Calculated properties

Q: What does HSE06 give for a Hf atom (bonded to 6 O at 1.93 to 2.52 Å; 2.4 Å from the defect's centre; 1.4 Å into the orthorhombic Hf0.5Zr0.5O2 from the interface) at an O vacancy (charge +2; 0.4 Å into the orthorhombic Hf0.5Zr0.5O2 from the interface) in a stack of orthorhombic-phase (100) Hf$_{0.5}$Zr$_{0.5}$O$_{2}$ on top of a-SiO$_{2}$ (remark: one small model of the interface; the alloy is an ordered stand-in)?
A: The ground-state Hf partial charge from intrinsic atomic orbitals is 1.54 e.

Task: estimate the HSE06 result for a Hf atom (bonded to 1 N at 2.05 Å and 6 O at 2.05 to 2.51 Å; 0.3 Å into the amorphous SiO2 from the SiO2/HfO2 interface nearest the channel's lower face) in a stack of HfO$_{2}$ on Si(001) with a nitrided SiO$_{2}$ interfacial layer (remark: one small model of the interface).
Answer: ground-state Hf partial charge from intrinsic atomic orbitals 1.53 e